With PBEsol on r2SCAN geometries, we obtain for a recoiling C atom in SiC in P63mc (4H polytype, on one of the polytype's inequivalent sites, bonded to 4 Si, 192-atom cell at 0 K, kicked along [0.01 0.04 -0.05 1], 69° from pointing at a bonded neighbour, on a line that passes 0.1 Å from the Si atom 3.1 Å ahead, one trajectory after a recoil of 67.5 eV) (remark: not checked against measurements) an energy stored in the relaxed damage of 5.30 eV. Calculations on a primary knock-on silicon atom in disilicon dinitride oxide (Si2N2O) (sinoite structure, axes c < b < a, bonded to 3 N and 1 O, 200-atom cell at 0 K, kicked about 3° off [001], 12° from pointing at a bonded neighbour, on a line that passes 0.2 Å from the Si atom 4.8 Å ahead, one trajectory after a recoil of 22.6 eV) with HSE06 on r2SCAN geometries (remark: not checked against measurements) yield an energy stored in the relaxed damage of 8.81 eV. With PBEsol on r2SCAN geometries, we obtain for a primary knock-on oxygen atom in IGZO (InGaZnO4) (layered, Ga/Zn-ordered structure, axes b < a < c, bonded to 1 Ga and 3 In, 182-atom cell at 0 K, kicked along [-0.05 1 0.05], 39° from pointing at a bonded neighbour, on a line that passes 0.5 Å from the O atom 3.3 Å ahead, one trajectory after a recoil of 15.7 eV) (remark: not checked against measurements; may depend on the k-points and the cell's size) an energy stored in the relaxed damage of 4.87 eV.